DFT results

We ran r2SCAN meta-GGA on Ti diffusion along the coincidence interface of Ru(0001) with O-terminated α-quartz SiO2(0001) (matched at 13:4 surface cells, rotated by 13.9°, SiO2 strained by -0.9% and -0.9%) (remark: this method missed its lab check; an idealized interface; may depend on the cell's width; metastable, as the host can rebuild around the defect) and found that its energy of the Ti interstitial/interstitialcy relative to the lowest-energy Ti configuration there is 0.00 eV.